DFT results

Task: estimate the r²SCAN+U result for KSrCrF6 in P-31c, #163.
Answer: average volume per atom 17 A^3/atom

Task: estimate the r²SCAN result for YZn9In2 in R-3m.
Answer: average volume per atom 17 A^3/atom

Q: What does r²SCAN give for K3Ba2RuO6 in C2/m?
A: The average volume per atom is 18 A^3/atom.

Q: What does r²SCAN give for Ni8CuB2 in C2/m, #12?
A: The average volume per atom is 10 A^3/atom.